r2SCAN+rVV10 predicts that an unsupported (101) nanosheet comprising 6 cationic layers of t-HfO$_{2}$ (P42/nmc) (indexed on a 3.6 × 3.6 × 5.2 Å cell, with 2 H2O taken up on each face, doped with 1 Ti for Hf per 45 Å² cell, dopants in the outermost cation layer at the face with the lower vacuum level before doping) (remark: not checked against measurements; includes the doped film's leaving its phase) has a mean effective coordination number of Ti of 4.2, a mean bond length of Ti of 1.885 Å, a mean Bader charge of Ti of 2.30 e and a mean change in the bond vectors far from the dopants of 0.22 Å.